r²SCAN+rVV10 run on HfSnS3 (Pnma) finished: shear modulus = 39 GPa, Young's modulus = 102 GPa